Computed values

With r2SCAN, we obtain for Ni4TbB (space group P6/mmm, hexagonal) a resistivity × MFP, worst axis of 26.6 ×10⁻¹⁶ Ω m².